Simulation summary

| Formula | System | Theory | Remark | Initial-state In 1s core-level shift (CLS) from the mean In binding energy in the defect-free film [eV] | Initial-state chemical shift of the In 1s XPS binding energy from the same atom's defect-free value [eV] |
|---|---|---|---|---|---|
| amorphous In-Ga-Zn oxide (In:Ga:Zn = 1:1:2) | In atom (bonded to 5 O; to 6 O without the defect; 2.33 Å from the defect) at an O vacancy (charge +2; the missing O was bonded to 2 In and 1 Ga; nearest metals In at 2.3 Å, In at 2.3 Å, Ga at 3.2 Å, Ga at 3.3 Å and Ga at 3.3 Å) | DFT-r2SCAN | not checked against measurements; a learned potential made the glass; includes a lasting rearrangement of the glass; without the cell's charged background, about 0.2 eV higher per unit of positive charge; with the core hole its sign may differ | 0.34 | 0.32 |
| amorphous indium-gallium oxide (1:1 In:Ga) | In atom (bonded to 6 O; to 5 O without the defect; 3.59 Å from the defect) at an O vacancy (charge +2; the missing O was bonded to 1 In and 2 Ga; nearest metals Ga at 1.9 Å, Ga at 2.1 Å, In at 2.4 Å, In at 3.4 Å and In at 3.6 Å) | DFT-r2SCAN | not checked against measurements; a learned potential made the glass; without the cell's charged background, about 0.2 eV higher per unit of positive charge; with the core hole its sign may differ | 0.30 | 0.62 |
| amorphous indium-gallium oxide (2:1 In:Ga) | In atom (bonded to 5 O; 3.69 Å from the defect) at interstitial H (charge -1; as H on metal; nearest metals In at 1.8 Å, In at 1.8 Å, Ga at 3.0 Å, Ga at 3.1 Å and In at 3.3 Å) | DFT-r2SCAN | not checked against measurements; a learned potential made the glass; usually not the lowest form at this charge; without the cell's charged background, about 0.2 eV higher per unit of positive charge; with the core hole its sign may differ | -0.01 | -0.02 |
| amorphous In-Ga-Zn-O (In:Ga:Zn = 5:1:6) | In atom (bonded to 4 O and 1 H; to 5 O without the defect; 2.09 Å from the defect) at an O vacancy holding one H (charge +1; as H on metal; the missing O was bonded to 2 In and 2 Zn; nearest metals Zn at 2.0 Å, In at 2.1 Å, In at 2.1 Å, Ga at 3.7 Å and Ga at 3.7 Å) | DFT-r2SCAN | not checked against measurements; a learned potential made the glass; includes a lasting rearrangement of the glass; without the cell's charged background, about 0.2 eV higher per unit of positive charge; with the core hole its sign may differ | 0.46 | 0.26 |